1. Si0.125Ge0.75Sn0.125/Si1−xGex (x = 0.75) heterojunction, pseudomorphic on Si0.25Ge0.75(001): HSE06 with spin–orbit coupling conduction band offset E_c(Si0.25Ge0.75) − E_c(Si0.125Ge0.75Sn0.125) -0.00312 eV, valence band offset E_v(Si0.125Ge0.75Sn0.125) − E_v(Si0.25Ge0.75) 0.387 eV, calculated band gap of Si0.125Ge0.75Sn0.125 0.540 eV, calculated band gap of Si0.25Ge0.75 0.925 eV
2. Al0.625Ga0.375As0.875Sb0.125/MgS heterojunction, pseudomorphic on GaAs(110): HSE06 with spin–orbit coupling (remark: this method failed a lab check: barrier for electrons) conduction band offset E_c(MgS) − E_c(Al0.625Ga0.375As0.875Sb0.125) 0.119 eV
3. InxGa1−xAs (x = 0.125)/MgS heterojunction, pseudomorphic on GaAs(110): HSE06 with spin–orbit coupling (remark: this method failed a lab check: barrier for electrons) conduction band offset E_c(MgS) − E_c(In0.125Ga0.875As) 0.697 eV
4. InAs/In0.25Al0.75As0.375Sb0.625 heterojunction, pseudomorphic on InP(110): HSE06 with spin–orbit coupling conduction band offset E_c(In0.25Al0.75As0.375Sb0.625) − E_c(InAs) 0.748 eV, valence band offset E_v(InAs) − E_v(In0.25Al0.75As0.375Sb0.625) -0.168 eV, calculated band gap of InAs 0.375 eV, calculated band gap of In0.25Al0.75As0.375Sb0.625 0.955 eV
5. ZnSe/Hg0.25Zn0.4375Cd0.3125S on GaAs(001): HSE06 with spin–orbit coupling conduction band offset E_c(Hg0.25Zn0.4375Cd0.3125S) − E_c(ZnSe) -0.814 eV, valence band offset E_v(ZnSe) − E_v(Hg0.25Zn0.4375Cd0.3125S) 0.463 eV, calculated band gap of ZnSe 2.32 eV, calculated band gap of Hg0.25Zn0.4375Cd0.3125S 1.97 eV
6. ZnxCd1−xSe (x = 0.4375)/Cd0.3125Mg0.6875S0.625Se0.375 heterojunction, pseudomorphic on Zn0.625Cd0.375Se(001): HSE06 with spin–orbit coupling conduction band offset E_c(Cd0.3125Mg0.6875S0.625Se0.375) − E_c(Zn0.4375Cd0.5625Se) 0.592 eV, valence band offset E_v(Zn0.4375Cd0.5625Se) − E_v(Cd0.3125Mg0.6875S0.625Se0.375) 0.846 eV, calculated band gap of Zn0.4375Cd0.5625Se 1.67 eV, calculated band gap of Cd0.3125Mg0.6875S0.625Se0.375 3.11 eV
7. Si1−xGex (x = 0.1875)/Si1−xGex (x = 0.40625) heterojunction, pseudomorphic on Si(001): HSE06 with spin–orbit coupling conduction band offset E_c(Si0.59375Ge0.40625) − E_c(Si0.8125Ge0.1875) 0.0821 eV, valence band offset E_v(Si0.8125Ge0.1875) − E_v(Si0.59375Ge0.40625) -0.232 eV, calculated band gap of Si0.8125Ge0.1875 0.980 eV, calculated band gap of Si0.59375Ge0.40625 0.831 eV
8. ZnSe/ZnxCd1−xS (x = 0.25) heterojunction, pseudomorphic on GaAs(110): HSE06 with spin–orbit coupling conduction band offset E_c(Zn0.25Cd0.75S) − E_c(ZnSe) -0.525 eV, valence band offset E_v(ZnSe) − E_v(Zn0.25Cd0.75S) 0.497 eV, calculated band gap of ZnSe 2.32 eV, calculated band gap of Zn0.25Cd0.75S 2.29 eV
9. GaP1−xSbx (x = 0.625)/AlP heterojunction, pseudomorphic on GaAs(001): HSE06 with spin–orbit coupling conduction band offset E_c(AlP) − E_c(GaP0.375Sb0.625) -0.606 eV, valence band offset E_v(GaP0.375Sb0.625) − E_v(AlP) 1.57 eV, calculated band gap of GaP0.375Sb0.625 0.919 eV, calculated band gap of AlP 1.89 eV
10. In0.25Ga0.75As0.75Sb0.25/Al0.5Ga0.5As0.3125Sb0.6875 heterojunction, pseudomorphic on InP(001): HSE06 with spin–orbit coupling conduction band offset E_c(Al0.5Ga0.5As0.3125Sb0.6875) − E_c(In0.25Ga0.75As0.75Sb0.25) 0.811 eV, valence band offset E_v(In0.25Ga0.75As0.75Sb0.25) − E_v(Al0.5Ga0.5As0.3125Sb0.6875) -0.0852 eV, calculated band gap of In0.25Ga0.75As0.75Sb0.25 0.534 eV, calculated band gap of Al0.5Ga0.5As0.3125Sb0.6875 1.26 eV
11. ZnSe1−xTex (x = 0.75)/MgS heterojunction, pseudomorphic on ZnSe0.79Te0.21(110): HSE06 with spin–orbit coupling conduction band offset E_c(MgS) − E_c(ZnSe0.25Te0.75) -0.0426 eV, valence band offset E_v(ZnSe0.25Te0.75) − E_v(MgS) 2.56 eV, calculated band gap of ZnSe0.25Te0.75 1.83 eV, calculated band gap of MgS 4.34 eV
12. GaAs1−xSbx (x = 0.3125)/AlAs1−xSbx (x = 0.3125) heterojunction, pseudomorphic on AlAs0.75Sb0.25(001): HSE06 with spin–orbit coupling conduction band offset E_c(AlAs0.6875Sb0.3125) − E_c(GaAs0.6875Sb0.3125) 0.299 eV, valence band offset E_v(GaAs0.6875Sb0.3125) − E_v(AlAs0.6875Sb0.3125) 0.439 eV, calculated band gap of GaAs0.6875Sb0.3125 0.821 eV, calculated band gap of AlAs0.6875Sb0.3125 1.56 eV
13. Si1−xGex (x = 0.9375)/Si1−xGex (x = 0.21875) heterojunction, pseudomorphic on Si0.25Ge0.75(001): HSE06 with spin–orbit coupling conduction band offset E_c(Si0.78125Ge0.21875) − E_c(Si0.0625Ge0.9375) -0.560 eV, valence band offset E_v(Si0.0625Ge0.9375) − E_v(Si0.78125Ge0.21875) 0.486 eV, calculated band gap of Si0.0625Ge0.9375 0.778 eV, calculated band gap of Si0.78125Ge0.21875 0.705 eV
14. InxGa1−xAs (x = 0.4375)/In0.25Al0.625Ga0.125As heterojunction, pseudomorphic on In0.25Ga0.75As(001): HSE06 with spin–orbit coupling conduction band offset E_c(In0.25Al0.625Ga0.125As) − E_c(In0.4375Ga0.5625As) 0.682 eV, valence band offset E_v(In0.4375Ga0.5625As) − E_v(In0.25Al0.625Ga0.125As) 0.386 eV, calculated band gap of In0.4375Ga0.5625As 0.747 eV, calculated band gap of In0.25Al0.625Ga0.125As 1.81 eV
15. ZnxCd1−xTe (x = 0.4375)/Zn0.0625Cd0.0625Mg0.875Te heterojunction, pseudomorphic on Zn0.1875Cd0.8125Te(001): HSE06 with spin–orbit coupling conduction band offset E_c(Zn0.0625Cd0.0625Mg0.875Te) − E_c(Zn0.4375Cd0.5625Te) 0.684 eV, valence band offset E_v(Zn0.4375Cd0.5625Te) − E_v(Zn0.0625Cd0.0625Mg0.875Te) 0.662 eV, calculated band gap of Zn0.4375Cd0.5625Te 1.40 eV, calculated band gap of Zn0.0625Cd0.0625Mg0.875Te 2.75 eV
16. In0.8125Ga0.1875As/In0.25Al0.375Ga0.375As on InP(001): HSE06 with spin–orbit coupling conduction band offset E_c(In0.25Al0.375Ga0.375As) − E_c(In0.8125Ga0.1875As) 0.568 eV, valence band offset E_v(In0.8125Ga0.1875As) − E_v(In0.25Al0.375Ga0.375As) 0.196 eV, calculated band gap of In0.8125Ga0.1875As 0.421 eV, calculated band gap of In0.25Al0.375Ga0.375As 1.19 eV
17. In0.375Ga0.625N/GaN on In0.125Ga0.875N(10−10): HSE06 with spin–orbit coupling conduction band offset E_c(GaN) − E_c(In0.375Ga0.625N) 0.762 eV, calculated band gap of In0.375Ga0.625N 1.98 eV, calculated band gap of GaN 2.98 eV
18. β-Al0.25In0.25Ga1.5O3/β-Ga2O3 on β-Ga2O3(010): a dielectric-dependent hybrid with spin–orbit coupling conduction band offset E_c(β-Ga2O3) − E_c(β-Al0.25In0.25Ga1.5O3) -0.00390 eV, calculated band gap of β-Al0.25In0.25Ga1.5O3 5.02 eV, calculated band gap of β-Ga2O3 5.04 eV
19. Si1−xGex (x = 0.65625)/Si heterojunction, pseudomorphic on Si(001): HSE06 with spin–orbit coupling conduction band offset E_c(Si) − E_c(Si0.34375Ge0.65625) -0.234 eV, valence band offset E_v(Si0.34375Ge0.65625) − E_v(Si) 0.688 eV, calculated band gap of Si0.34375Ge0.65625 0.668 eV, calculated band gap of Si 1.12 eV
20. ZnxCd1−xSe (x = 0.5)/CdS heterojunction, pseudomorphic on InP(001): HSE06 with spin–orbit coupling conduction band offset E_c(CdS) − E_c(Zn0.5Cd0.5Se) -0.213 eV, valence band offset E_v(Zn0.5Cd0.5Se) − E_v(CdS) 0.554 eV, calculated band gap of Zn0.5Cd0.5Se 1.75 eV, calculated band gap of CdS 2.09 eV
21. InxGa1−xAs (x = 0.1875)/In0.25Al0.6875Ga0.0625P heterojunction, pseudomorphic on GaAs(001): HSE06 with spin–orbit coupling conduction band offset E_c(In0.25Al0.6875Ga0.0625P) − E_c(In0.1875Ga0.8125As) 0.129 eV, valence band offset E_v(In0.1875Ga0.8125As) − E_v(In0.25Al0.6875Ga0.0625P) 0.876 eV, calculated band gap of In0.1875Ga0.8125As 1.03 eV, calculated band gap of In0.25Al0.6875Ga0.0625P 2.04 eV
22. ZnxCd1−xSe (x = 0.5625)/Zn0.3125Mg0.6875S0.3125Se0.6875 heterojunction, pseudomorphic on Zn0.75Cd0.25Se(001): HSE06 with spin–orbit coupling conduction band offset E_c(Zn0.3125Mg0.6875S0.3125Se0.6875) − E_c(Zn0.5625Cd0.4375Se) 0.728 eV, valence band offset E_v(Zn0.5625Cd0.4375Se) − E_v(Zn0.3125Mg0.6875S0.3125Se0.6875) 0.722 eV, calculated band gap of Zn0.5625Cd0.4375Se 1.79 eV, calculated band gap of Zn0.3125Mg0.6875S0.3125Se0.6875 3.24 eV
23. ZnTe/MgSe heterojunction, pseudomorphic on Zn0.86Cd0.14Te(001): HSE06 with spin–orbit coupling conduction band offset E_c(MgSe) − E_c(ZnTe) -0.196 eV, valence band offset E_v(ZnTe) − E_v(MgSe) 1.60 eV, calculated band gap of ZnTe 1.91 eV, calculated band gap of MgSe 3.32 eV
24. HgxZn1−xTe (x = 0.6875)/CdxMg1−xTe (x = 0.75) heterojunction, pseudomorphic on CdTe(110): HSE06 with spin–orbit coupling conduction band offset E_c(Cd0.75Mg0.25Te) − E_c(Hg0.6875Zn0.3125Te) 0.985 eV, valence band offset E_v(Hg0.6875Zn0.3125Te) − E_v(Cd0.75Mg0.25Te) 0.527 eV, calculated band gap of Hg0.6875Zn0.3125Te 0.124 eV, calculated band gap of Cd0.75Mg0.25Te 1.64 eV